{"formula": "FrLaSe2O8", "sg": "P-3, no. 147", "xc": "HSE06 hybrid DFT", "theoretical energy gap [eV]": 6.15}
{"formula": "C18H16ClNO", "sg": "P2_1, no. 4", "xc": "r2SCAN+rVV10", "theoretical energy gap [eV]": 3.38}
{"formula": "Sc2TiCo5Si2", "sg": "P4/mbm", "xc": "r2SCAN meta-GGA", "theoretical energy gap [eV]": 0.00}
{"formula": "Cu3AgF7", "sg": "P-1, no. 2", "xc": "HSE06 hybrid DFT", "theoretical energy gap [eV]": 3.39}
{"formula": "C12H14Cl2N2", "sg": "Pnnm, no. 58", "xc": "HSE06 hybrid DFT", "theoretical energy gap [eV]": 2.92}
{"formula": "CmSF", "sg": "P4/nmm, no. 129", "xc": "HSE06 hybrid DFT", "theoretical energy gap [eV]": 2.30}
{"formula": "C16H24Cl2N2O4", "sg": "P-1, no. 2", "xc": "HSE06 hybrid DFT", "theoretical energy gap [eV]": 2.61}
{"formula": "ordered ScSb0.75P0.25", "sg": "Cmmm, no. 65", "xc": "HSE06 hybrid DFT", "theoretical energy gap [eV]": 0.00}